Simulation summary

monoclinic ordered Mg0.2Zn0.8Se0.2Te0.8 [Cm, #8] by PBEsol+D3(BJ) => effective mass of electrons 0.12 m_e
tetragonal Ag1 Ga1 Mg2 Se4 [I-42m, #121] by r2SCAN+rVV10 => effective mass of electrons 0.17 m_e
triclinic Lu1 O12 Sb5 Te1 [P1, #1] by r2SCAN+D3(BJ) => effective mass of electrons 1.40 m_e
monoclinic cesium bifluoride [C2/m, #12] by PBEsol => effective mass of electrons 0.56 m_e
tetragonal ordered Li2TlI0.5Cl2.5 [I-42m, #121] by HISS => effective mass of electrons 0.74 m_e
tetragonal Al5 As4 Bi1 [I-4, #82] by r2SCAN (remark: doubtful) => effective mass of electrons 0.32 m_e
SrCa5Ga4P8 [C2] by LDA => effective mass of electrons 0.37 m_e
InGaSe2 [Pmma] by r2SCAN+D4 => effective mass of electrons 0.14 m_e
orthorhombic Br1 Cl1 H4 Hg2 N2 [Pmm2, #25] by LDA => effective mass of electrons 0.56 m_e
monoclinic ordered CaAl0.25Ga0.75AsO [Cm, #8] by HISS => effective mass of electrons 0.29 m_e
monoclinic Pt1 S6 Sn1 Ti1 [Cm, #8] by LDA (remark: doubtful) => effective mass of electrons 1.49 m_e
tetragonal I1 La1 O4 Sb1 Y1 [I4/mmm, #139] by r2SCAN => effective mass of electrons 0.43 m_e